Calculated properties

Crystal; Case; Theory; Remark; Result
decomposition of surface-bound O3 to surface-bound O2 and oxygen adatom on Ni(111); -; r2SCAN+rVV10//rev-vdW-DF2; "the same calculation in rev-vdW-DF2 missed its lab check; a stray imaginary mode, so a lower structure may lie near; it probably has a faster way to split; no saddle, as the path falls straight to the products; further bonds break past the saddle"; forward barrier on the proposed reaction coordinate, measured from the adsorbed reactant 0.00 eV
reaction Al(dmap)(CH3)* → Al(dmap)* + CH3* on Al-terminated NiAl(100); dmap: 1-dimethylamino-2-propoxide; RPBE//rev-vdW-DF2; no saddle was found on the path; forward barrier on the proposed reaction coordinate, measured from the adsorbed reactant 0.36 eV
the reaction Al(CH3CH(CH2)CH3)(Cp)* → Al(CH3CH(CH2)CH3)* + (Cp)* on Al-terminated Ni2Al3(10-11); -; rev-vdW-DF2; "this method missed its lab check; no saddle, as the path falls straight to the products"; forward barrier on the proposed reaction coordinate, measured from the adsorbed reactant 0.20 eV
the reaction Ni(CO)4* → Ni(CO)3* + CO* on Si-terminated NiSi2(111) precovered with 7.8 Cl per nm²; 1.15 nm² cell; RPBE//rev-vdW-DF2; "no saddle was found on the path; the reactant is unbound in this method, so this means little"; forward barrier on the proposed reaction coordinate, measured from the adsorbed reactant 1.08 eV
reaction SiH2I2* → SiH2I* + I* on Si-terminated CoSi2(111) precovered with 4.0 (Cp) per nm²; 1.49 nm² cell; rev-vdW-DF2; "this method missed its lab check on clean surfaces' barriers; the layer has a lower arrangement that the search missed; a lower path may have been missed; no saddle, and the path may rise further"; "forward barrier on the proposed reaction coordinate, measured from the adsorbed reactant 1.35 eV; maximum energy along the proposed reaction path, relative to the gas-phase reactant 0.80 eV"
the reaction SiH2Cl* → SiHCl* + H* on Sc/Si-terminated ScSi(010) (axes c < a < b); -; RPBE//rev-vdW-DF2; "the barrier may be far too high, as the top wasn't joined to the reactant; no saddle, as the path falls straight to the products"; forward barrier on the proposed reaction coordinate, measured from the adsorbed reactant 0.64 eV
decomposition of surface-bound CHC(O)O to surface-bound CHCO and oxygen adatom on Ir(100); -; RPBE//rev-vdW-DF2; no saddle was found on the path; forward barrier on the proposed reaction coordinate, measured from the adsorbed reactant 0.56 eV
reaction Al(CH3CH(CH2)CH3)3* → Al(CH3CH(CH2)CH3)2* + CH3CH(CH2)CH3* on Al/Sc-terminated Al3Sc(111) precovered with 10.3 Sc per nm²; 2.03 nm² cell; RPBE//rev-vdW-DF2; "the surface itself rearranges; no saddle was found on the path"; "forward barrier on the proposed reaction coordinate, measured from the adsorbed reactant 0.17 eV; maximum energy along the proposed reaction path, relative to the gas-phase reactant -1.43 eV; highest energy along the proposed pathway minus the clean-surface value, both relative to the gas phase -2.11 eV"
RuOF4(ads) → RuF4(ads) + O(ads) on Ru(0001) at an Al precoverage of 13.8 nm⁻²; 1.02 nm² cell; optB88-vdW//rev-vdW-DF2; "the same calculation in rev-vdW-DF2 missed its lab check on clean surfaces' barriers; an adsorbed state may be short-lived; it may split as it lands; no saddle, as the path falls straight to the products; further bonds break past the saddle; the top lies below the separated reactants or products"; forward barrier on the proposed reaction coordinate, measured from the adsorbed reactant -0.08 eV
bond scission in MoF4* yielding MoF3* + F* on Si-terminated Mo3Si(110) after adsorption of an additional 17.7 Si atoms nm⁻²; 1.35 nm² cell; r2SCAN+rVV10//rev-vdW-DF2; "the same calculation in rev-vdW-DF2 missed its lab check on clean surfaces' barriers; the surface itself rearranges; the search may have missed a lower arrangement of the layer; no saddle, as the path falls straight to the products; the top lies below the separated reactants or products"; forward barrier on the proposed reaction coordinate, measured from the adsorbed reactant -0.18 eV
reaction Cu(CH3N(CH2)CH2CH(CH3)O)(dmap)* → Cu(dmap)* + CH3N(CH2)CH2CH(CH3)O* on Al/Cu-terminated θ-CuAl2(101); dmap: 1-dimethylamino-2-propoxide; optB88-vdW//rev-vdW-DF2; "the same calculation in rev-vdW-DF2 missed its lab check; the surface itself rearranges; no saddle was found on the path"; forward barrier on the proposed reaction coordinate, measured from the adsorbed reactant 0.00 eV
Si2H6* → SiH3SiH2* + H* on Cl-precovered, Si-terminated TaSi2(10-12) (9.2 Cl/nm²); 1.53 nm² cell; r2SCAN+rVV10//rev-vdW-DF2; "the same calculation in rev-vdW-DF2 missed its lab check on clean surfaces' barriers; the surface itself rearranges; the layer rearranges into a lower form than its reference; it may split as it lands; the layer has a lower arrangement that the search missed; counts from the reactant's rearranged layer; the top may be too high, as its layer is in a higher form than the reactant's; may include a further rebuilding of the surface; the layer is metastable; no saddle was found on the path"; forward barrier on the proposed reaction coordinate, measured from the adsorbed reactant 1.58 eV